Calculated properties

With r2SCAN with hybrid band edges, we obtain for amorphous Mg0.6Al0.4O0.73N0.31 on GaN (remark: a learned potential made the glass) a hole barrier height of 0.291 eV.
With r2SCAN+rVV10 with HSE06 band edges, we obtain for the P3̄m1 Rb₂PtC₂ (101̄0)/P6₃mc ZnO (112̄0) heterojunction a valence band discontinuity ΔEv (positive if higher in Rb₂PtC₂) of 2.03 eV and a conduction band discontinuity ΔEc (positive if higher in Rb₂PtC₂) of 1.00 eV.